harmonic transition-state theory on rev-vdW-DF2 run on SiHCl* → SiH* + Cl* step on the Si-terminated RhSi(011) slab (MnP prototype, axes b < a < c) (remark: this method missed its lab check on barriers) finished: log10(k1/s⁻¹), forward step, T = 200 °C = 9.6, log10(k1/s⁻¹), forward step, T = 300 °C = 10.1, log10(k1/s⁻¹), forward step, T = 400 °C = 10.5, log10 of the reverse rate constant in s⁻¹ at 300 °C, per site at unit coverages = 9.6
rev-vdW-DF2//r²SCAN+rVV10 run on α-cristobalite SiO2(101) with 4.9 single silanols per nm², etch step (*O)2SiF2 + COF2(g) → (*O)SiF3 + *OCOF (COF2 breaking the Si-O back bond; once the site has reacted with 1 HF), 1.63 nm² cell (remark: not checked against measurements) finished: adsorption energy E_ads before reaction (negative = exothermic) = -0.36 eV, reaction energy ΔEr (product relative to isolated reactants) = -0.13 eV, relative energy of the product at the best site found (separated reactants as zero) = -0.50 eV
HSE06 + one-dimensional multiphonon theory run on m-HfO2, Rh_{i}, net spin 0 μB at charge +1 and 1 μB at charge 0 (remark: one charge is never the lowest (negative U); a lower electronic state was found; other routes probably dominate; such values missed their lab check badly, and real capture can be far faster) finished: direct multiphonon-emission cross section for conduction-band electron capture at 300 K, q = +1 = 3.8e-17 cm², direct multiphonon-emission cross section for conduction-band electron capture at 150 K, q = +1 = 8.3e-17 cm², direct multiphonon-emission cross section for conduction-band electron capture at 450 K, q = +1 = 2.3e-17 cm², direct multiphonon rate coefficient for electron capture at T = 300 K into the defect with initial charge q = +1 = 3.6e-10 cm³/s, thermal activation energy of σn near 300 K, electron capture at q = +1 = -0.03 eV
r²SCAN+rVV10 run on CoSi2(111) (bare, Si-Co-Si termination), surface Co atom (bonded to 7 Si, and to Co of the adsorbate; 0.7 Å below the adsorbate-free surface's top heavy atom) beside reacted Co(CO)3(NO) (split into C2CoNO3 (on Co and Si) and CO (on Co)), coverage 0.91 per nm² (remark: other products may be lower) finished: Co-Si bond length (min) = 2.22 Å, longest Co-Si bond distance = 2.32 Å, Co–Co bond length to the adsorbate = 2.61 Å
transition-state theory on RPBE//r²SCAN+rVV10 run on 2×1-reconstructed clean Si(001) surface at −3.0% biaxial in-plane strain, reaction P (adatom) + Si (top layer) → P (top layer) + Si (adatom) (an adatom's exchange into the top layer), 2.22 nm² cell (remark: not checked against measurements) finished: log10 of k in 1/s for the activated step at a temperature of 400 °C = 6.1, log10 of k in 1/s for the activated step at a temperature of 600 °C = 7.7, log10 of k in 1/s for the activated step at a temperature of 800 °C = 8.7, log10 of k in 1/s for the activated step at a temperature of 1000 °C = 9.4
harmonic transition-state theory on optB88-vdW//rev-vdW-DF2 run on elementary step *CH3C(O)CHC(CH2)O → *CH2C(O)CHC(CH2)O + *H on the Ni/Si-terminated (010) facet of NiSi in the cell setting with b < a < c (remark: the same calculation in rev-vdW-DF2 missed its lab check on barriers) finished: log10(k1/s⁻¹), forward step, T = 200 °C = 3.7, log10(k1/s⁻¹), forward step, T = 300 °C = 5.3, log10(k1/s⁻¹), forward step, T = 400 °C = 6.4, log10 of the reverse rate constant in s⁻¹ at 300 °C, per site at unit coverages = 5.0
r²SCAN on HSE06 geometries run on sinoite (Si2N2O), C_{N}–V_{N}, charge -1, spin 1/2, about C1 symmetry, nucleus: C with 3 Si at 1.76 Å, part of the defect, 3.06 Å from the atom with the most spin finished: spin density integrated over the atom's Voronoi cell = -0.006 electrons
r2SCAN run on amorphous Ga2O3, Ga atom (neighbours O at 1.90, 1.93, 1.94, 1.98 and 2.01 Å; nearest metal Ga at 2.81 Å; 5.56 Å from the defect) at interstitial H (charge 0; as a hydroxyl; nearest metals Ga at 2.4 Å, Ga at 2.6 Å, Ga at 2.6 Å, Ga at 3.2 Å and Ga at 3.2 Å) (remark: not checked against measurements; a learned potential made the glass; this method's Ga and In couplings were 30 to 70% too small in two measured radicals; the isotropic part lacks core polarization; this form is never the stable one in HSE06) finished: isotropic ⁶⁹Ga hyperfine interaction A_iso = 93.3 MHz, smallest-magnitude ⁶⁹Ga A-tensor principal value = 91.4 MHz, ⁶⁹Ga hyperfine principal value (intermediate in magnitude) = 91.7 MHz, ⁶⁹Ga HFC tensor principal value of greatest magnitude = 96.8 MHz
r²SCAN+rVV10 run on hydroxylated wurtzite ZnO(0001), with 5.6 bridging OH per nm², after adsorbing 0.9 HCl per nm², 1.08 nm² cell (remark: a rebuilt layer, which a real surface needn't reach; the polar slab has an unscreened field) finished: Bader charge state (average net charge) of newly added Cl attached to 3 Zn = -0.70 e, mean bonded Cl-Zn interatomic distance, added Cl attached to 3 Zn = 2.617 Å
r2SCAN run on ZrN [Fm-3m], Ni_{i} finished: q_Bader(Ni) = 0.18 e, Ni site moment, m(Ni) = 0.0 Bohr magnetons, Ω_rel = 14.4 Å3, closest Ni-N contact = 2.02 Å, closest Ni-Zr contact = 2.28 Å
RPBE//rev-vdW-DF2 run on elementary step Ta(CH3)Cl4* + * → TaCl4* + CH3* on Al-terminated Al3Ta(110) (remark: this method puts whole depositions too far uphill; the program warned about an electronic state) finished: ΔE_rxn (species adsorbed separately) = -0.87 eV
r²SCAN ΔSCF on HSE06 geometries run on SiO2/Si0.75Ge0.25(001) strained to Si, Si atom (bonded to 1 Ge at 2.38 Å and 2 Si at 2.39 to 2.44 Å; 2.1 Å from the defect's centre; 3.7 Å into the Si0.75Ge0.25 from the interface) at a Si vacancy (charge 0; 4.8 Å into the Si0.75Ge0.25 from the interface) in a stack (remark: atoms' shifts narrowly missed their lab check; one small model of the interface; the alloy is an ordered stand-in; the frozen core made Si's shifts 12% too large in test molecules) finished: Si 2p binding energy shift referenced to the average in the interior of defect-free Si0.75Ge0.25 = 0.11 eV
TASK run on an O vacancy near the interface of amorphous Al2O3 on amorphous SiO2, 3.0 Å into the amorphous SiO2 from interface 2, at a site bonded to 2 Si (remark: one site in one model; not converged with the cell's size; the same calculation in HSE06 missed its lab check) finished: thermodynamic transition level ε(+2/0) relative to the valence band maximum of amorphous Al2O3 = 1.39 eV
ωB97M-V//ωB97X-D3(BJ) run on fragmentation of an isolated CoBr(CO) molecule into CoBr⁻ and CO upon electron attachment (remark: not checked against measurements; a ground state's spin is unsure) finished: thermochemical threshold Eth(0 K) = 0.15 eV
transition-state theory on rev-vdW-DF2//r²SCAN+rVV10 run on β-Si3N4(0001) with 6.0 OH and 6.0 NH per nm², reaction O-H* + HfCpCl3 → O-HfCl3* + CpH (HfCpCl3 = trichloro(cyclopentadienyl)hafnium), 1.50 nm² cell, gas at 10 Pa (remark: this method missed its lab check on sticking probabilities; includes a surface proton's move; the slab has a lower form; with estimated vibrations) finished: lg(r_net / s⁻¹) per site, competing pathways excluded, T = 150 °C = -9.1, lg(r_net / s⁻¹) per site, competing pathways excluded, T = 250 °C = -7.8, lg(r_net / s⁻¹) per site, competing pathways excluded, T = 350 °C = -6.8, lg(r_net / s⁻¹) per site, competing pathways excluded, T = 450 °C = -6.1
harmonic transition-state theory on r²SCAN+rVV10//rev-vdW-DF2 run on the reaction Ru(Me-amd)(CO)* → Ru(CO)* + Me-amd* on Ru(10-11), Me-amd: N,N'-dimethylacetamidinate (remark: the same calculation in rev-vdW-DF2 missed its lab check on barriers) finished: log10 of the reverse rate constant in s⁻¹ at 300 °C, per site at unit coverages = 6.9
HSE06 run on ordered Hf0.5Zr0.5O2 [Pc], Al_{Zr}–C_{O}, an ordered alloy, in its lowest form at each charge (remark: the pair may not be bound; not checked against measurements) finished: change in charged-state formation energy at EF = VBM, q = -3, hydrostatic ΔV/V = -1.5% = 155 meV, change in charged-state formation energy at EF = VBM, q = -3, hydrostatic ΔV/V = +1.5% = -147 meV, formation energy at -2% (001) biaxial strain relative to the unstrained crystal, charge state -3, Fermi level at the valence band maximum = 83 meV, formation energy at +2% (001) biaxial strain relative to the unstrained crystal, charge state -3, Fermi level at the valence band maximum = -176 meV, formation energy change ΔE_form at the VBM for defect charge -3 (uniaxial stress ∥ [100], -1% strain) = -48 meV, formation energy change ΔE_form at the VBM for defect charge -3 (uniaxial stress ∥ [100], +1% strain) = 34 meV
harmonic transition-state theory on RPBE//rev-vdW-DF2 run on the reaction Al(CH3)2* + TiI4* → Al(CH3)2I* + TiI3* on Al-terminated Al3Ti(110) (remark: the saddle is only one stage's, and another may be higher; DFT didn't follow the whole path; further bonds break past the saddle) finished: base-10 logarithm of the per-site forward rate constant in s⁻¹ at 200 °C and unit coverages = 8.2, base-10 logarithm of the per-site forward rate constant in s⁻¹ at 300 °C and unit coverages = 8.8, base-10 logarithm of the per-site forward rate constant in s⁻¹ at 400 °C and unit coverages = 9.3
r²SCAN+rVV10 run on polar orthorhombic (Pca21) ZrO2 with Y on 12.5% of the cation sites, Ti on 6.25% of the cation sites and compensating vacancies on 3.12% of the O sites, stress-free, one quasi-random Zr26Y4Ti2O62 cell, uniform polarization reversal with oxygen crossing the cation planes, through Pbcm (remark: the polar phase is strongly distorted) finished: volume per cation site at the transition state = 34.06 Å3, calculated energy band gap (at the transition state) = 3.42 eV
HSE06 on r²SCAN geometries run on amorphous In-Ga mixed oxide with a molar In-to-Ga ratio of 3:1, O atom (bonded to 2 In and 1 Ga; 2.89 Å from the defect) at an O vacancy holding two H (charge +2; as one H on metal and a hydroxyl; the missing O was bonded to 1 In and 2 Ga; nearest metals In at 1.8 Å, Ga at 1.8 Å, Ga at 2.7 Å, Ga at 2.9 Å and Ga at 3.5 Å) (remark: such values missed their lab check; a learned potential made the glass) finished: ¹⁷O quadrupolar coupling constant C_Q = -5.30 MHz
ωB97M-V//ωB97X-D3(BJ) run on gas-phase formation of Al(SiHCl2)Cl2 and HCl from AlCl3 and SiH2Cl2 by silylation (remark: not checked against measurements) finished: Δ‡H at 298 K (singlet PES, referenced to separated reactants) = 174.0 kJ mol⁻¹
r²SCAN+rVV10 run on Ni(MeCp)2 adsorbed on bare Cu(111), coverage 1.14 per nm², intact finished: net QTAIM charge of the adsorbate = 0.09 e, change in work function on adsorption (ΔΦ) = -1.41 eV, absolute net spin population of the adsorbate from Hirshfeld analysis = 1.71 Bohr magnetons
r²SCAN+rVV10 run on hydroxylated monoclinic ZrO2(-111), with 2.3 terminal OH, 2.3 bridging OH and 2.3 H2O per nm², surface Zr atom (bonded to 6 O; 2.1 Å below the surface's top heavy atom; one of 3 alike) finished: Zr-O bond length (min) = 2.00 Å, longest Zr-O bond distance = 2.19 Å
r²SCAN-D4//ωB97X-D3(BJ) run on the gas-phase dissociative electron attachment e⁻ + ZrCl3(Me-amd) → ZrCl2(Me-amd)⁻ + Cl, Me-amd: N,N'-dimethylacetamidinato (remark: not checked against measurements; a ground state's spin is unsure) finished: thermochemical threshold Eth(0 K) = 4.27 eV